Simulation summary

r²SCAN predicts that the Y₂Mn₂Si₂C(100) surface (C2/m) (top layer half a layer of Y, then Si) has a WF of 3.42 eV.
r²SCAN with HSE06 band edges predicts that a F substitutional (F_{Si}) in diamond cubic Si (Fd3̄m) (under the most favorable growth conditions for the defect) has a defect formation energy at mid-gap of 3.97 eV.
r²SCAN predicts that the (105) surface of Cu2CdSiS4 (I-42m) (ending in Cu over S and Cd, from the bulk band edges) has an E_vac − E_CBM of 3.81 eV.
r²SCAN predicts that the BeSiAsP(001) surface (Cc) (top layer half a layer of AsP, then BeSi) has an average surface energy of 1.39 J/m2, a filled surface-state level above E_v of 0.18 eV, a bulk CBM minus lowest unoccupied surface-state energy of 0.68 eV and a directionally averaged mean tensile surface stress f of 1.6 N/m.
r²SCAN gives the (110) surface of Rb2B12H12 (Fm-3) (ending in H (out of B2H3) over 2 H, B, B2H2 (out of B2H3) and B2H) a surface energy per unit area of 0.12 J/m2.
r²SCAN with HSE06 band edges predicts that Cl on O's site in baddeleyite-type TiO2 (P21/c) (site 4e at 0.44 0.18 0.65) (remark: further charges may be stable) has a number of unpaired electrons in the +1 charge state of 0.00 and a number of unpaired electrons in the 0 charge state of 1.
HSE06 predicts that a Cl–vacancy defect pair (Cl_{O}–V_{O}) in monoclinic ZrO₂ (remark: Cl_O–v_O(+5) may not be converged) has a transition level (5+/3+) above E_v of 0.22 eV and a transition level (5+/3+) below E_c of 4.98 eV.
r²SCAN+rVV10 with HSE06 band edges predicts that a substitutional Cl impurity at the S site (Cl_{S}) in Ag₃TaS₄ (P4̄3m) has a no-phonon line energy for electron trapping by the defect in charge state 0 of 1.39 eV and a relaxation energy for electron capture in charge state 0 of 1.32 eV.
r²SCAN with HSE06 band edges predicts that a B monovacancy (V_{B}) in Ca₄LaO(BO₃)₃ (Cm) (site multiplicity 4, Wyckoff letter b, coordinates 0.31, 0.2, 0.76) (remark: further charges may be stable) has a number of unpaired electrons in the +2 charge state of 1, a number of unpaired electrons in the +1 charge state of 0.00, a number of unpaired electrons in the -1 charge state of 0.00 and a number of unpaired electrons in the -3 charge state of 0.00.
r²SCAN with HSE06 band edges predicts that Y6WO12 (R-3) (remark: only lower bounds) has a p-type pinning energy E_pin(p) − E_VBM of 1.28 eV and an n-type doping limit below the CBM of 0.69 eV.
DD-RSH-CAM gives an O monovacancy (V_{O}) in CaHfSiO₅ (C2/c) (atomic position 4e: 0, 0.09, 0.25) a double donor level (2+/+) above E_v of 5.37 eV, a double donor level (2+/+) below E_c of 3.14 eV, a donor level (+/0) above E_v of 6.43 eV, a donor level (+/0) below E_c of 2.08 eV, an acceptor level (0/-) above E_v of 7.51 eV and an acceptor level (0/-) below E_c of 0.99 eV.
DD-RSH-CAM gives a substitutional Ca impurity at the Rb site (Ca_{Rb}) in Rb₃PdH₅ (P4/mbm) (4h site at (0.18, 0.68, 0.5)) (remark: further charges may be stable) a donor level (+/0) above E_v of 4.32 eV, a donor level (+/0) below E_c of 1.05 eV, an acceptor level (0/-) above E_v of 4.65 eV and an acceptor level (0/-) below E_c of 0.71 eV.
r²SCAN+rVV10 predicts that Sn₂(SO₄)₃ (P1̄) has a formation energy from the elements of -1.52 eV atom⁻¹.
r²SCAN with HSE06 band edges gives a substitutional P impurity at the S site (P_{S}) in RbPt₂S₃ (R3̄m) a number of unpaired electrons in the +1 charge state of 0.00, a number of unpaired electrons in the 0 charge state of 1 and a number of unpaired electrons in the -1 charge state of 0.00.
r²SCAN gives As at infinite dilution in L10 CoPt (P4/mmm) (remark: it replaces Co; with a chemical potential of -0.1 eV for the replaced atom) a solution energy relative to the elemental solute of 0.14 eV.
r²SCAN gives the TaO₂(010) surface (Pbca) (top layer half a layer of O, then Ta, O, O, Ta, 2 O and Ta) a WF of 5.04 eV.
r²SCAN+rVV10 with HSE06 band edges predicts that a Se monovacancy (V_{Se}) in In₆Se₇ (P2₁/m) (2e site, x = 0.16, y = 0.25, z = 0.49, in the growth limit that most favours the defect) (remark: further charges may be stable) has a defect formation energy at mid-gap of 1.19 eV.
r²SCAN gives Mo at infinite dilution in hexagonal Ta₂N (P3̄1m) (remark: it replaces Ta; with a chemical potential of -0.39 eV for the replaced atom) a solution energy relative to the elemental solute of 0.69 eV.
r²SCAN with HSE06 band edges gives a native O interstitial (Oᵢ) in RbTmP₄O₁₂ (P2₁/c) (under the most favorable growth conditions for the defect) a defect formation energy at mid-gap of 1.16 eV.
HSE06 predicts that a Hf–Sn defect pair (Hf_{Ga}–Sn_{Ga}) in beta-Ga₂O₃ has an E_b (Fermi level at the host's own trapped hole's level, isolated defects minus complex) of -0.43 eV, an E_b (E_F = E_v + E_g/2, isolated defects minus complex) of -0.43 eV, an E_b (n-type limit, E_F = E_c, isolated defects minus complex) of -0.43 eV and an E_b (neutral defects, isolated defects minus complex) of -0.43 eV.
HSE06 predicts that an In–Sn defect pair (In_{Ga}–Sn_{Ga}) in wurtzite GaN has a magnetic moment (q = +1) of 0 μ_B.
r²SCAN+rVV10 gives the ZrSe₅(041) surface (Cmcm) (top layer Se, then half a layer of Se, Se, Zr, Se, Se, half a layer of Se, Se, Se, 2 Se and Se and, on the other side, top layer Se, then half a layer of Se, Zr, Se, half a layer of Se, Se, Se, 2 Se and Se) an average surface energy of 0.25 J/m2 and a directionally averaged mean tensile surface stress f of 0.1 N/m.
r²SCAN+U gives a randomly substituted solid solution of BiAl₀.₇₅Fe₀.₂₅O₃ (R3c) a formation energy from the elements of -2.14 eV atom⁻¹.
HSE06 gives interstitial Ga diffusion in zincblende ZnS (singly positive) (remark: this method missed its lab check) a three-dimensional diffusion barrier of 0.33 eV.